DFT results

DFT-PBEsol predicts that the band of the bend of OH bonded to Si (the 2nd highest in wavenumber of 3 such; one mode per cell) at the reacting site after the step Mo(CO)6 → Mo(CO)5* + CO on α-cristobalite SiO₂(101) surface with 4.9 single silanol groups per nm² (lateral cell size 1.6 nm²) (remark: such values missed their lab check in r2SCAN+rVV10; the product may have lower forms) has a harmonic wavenumber of 860 cm-1.

rev-vdW-DF2 predicts that the band of the Si-C stretch of CH bonded to C and Si (mixed with the motion of the slab's own bonds; 2 modes per cell) at the reacting site after the step C2H2(g) → C2H2* (at the two atoms of one dimer (bare Si and bare Si)) on Si(001)-(2×1):H surface (termination intact outside the sites involved) (lateral cell size 2.4 nm²) (remark: the product may have lower forms) has a harmonic wavenumber (intensity-weighted mean) of 688 cm-1.